compound	case	theory	remark	length of the new Si-I bond in the product (shorter of two) [Å]	length of the new Si-I bond in the product (longer of two) [Å]
Si(100)(2×1) with two I atoms per dimer (one on each Si)	etch step (*Si)2(*SiI)SiI + I2(g) → (*Si)(*SiI)SiI2 + *SiI (I2 breaking the Si-Si back bond), cell area 1.18 nm²	r²SCAN+rVV10	a ligand bridges two atoms, which the equation doesn't show; includes the strain of a crowded layer	2.50	2.71